According to HSE06+D3(BJ), ZnN$_{2}$F$_{2}$ (C2/m) has a theoretical minimum direct band gap of 7.316 eV, a modulus of rigidity (Hill average) of 10.36 GPa, a Hill Young's modulus E$_{H}$ of 27.20 GPa and a ν$_{VRH}$ of 0.312.

At the SevenNet-l3i5 (machine-learned potential) level, MgZnSeTe (R3m) shows a frequency of the lowest Γ-point optical mode (negative values denote imaginary frequencies) of 49.03 cm⁻¹.

According to r²SCAN, Ga2BiSb (P-4m2) has an isotropic aggregate V$_{S}$ of 2.117 km s⁻¹ and a θ$_{D}$^el of 224.2 K.

At the r2SCAN+SOC level, Fr$_{2}$PIBr$_{4}$ (I4mm) shows a V/N of 42.7 Å³/atom.

At the r2SCAN+D3(BJ) level, W4Nb3Mo (Cm) shows an electronic DOS in a window of about ±0.2 eV centered on the Fermi energy of 0.454 states/eV per atom.

According to GGA-PBEsol, Au2AgSn2 (P3m1) (on the lattice of Pd2AgSn2) has an electronic DOS in a window of about ±0.2 eV centered on the Fermi energy of 0.379 states/eV per atom, a Drude ħω_p (rms average over x, y and z) of 6.535 eV, a basal-plane Drude plasma energy ħω_p of 7.001 eV, a Drude plasma energy ħω_p along the c axis of 5.486 eV, an orientation-averaged ρλ product of 11.78 10⁻¹⁶ Ω m² and a ρ$_{0λ}$ within the basal plane of 10.52 10⁻¹⁶ Ω m².

At the r²SCAN level, AlB2N3 (Cmc21) shows a maximum distance from B to its first-shell neighbors of 1.642 Å.

According to LDA, Pb$_{3}$SnO$_{6}$ (R$\bar{3}$) has a formation energy of -1.45 eV/atom.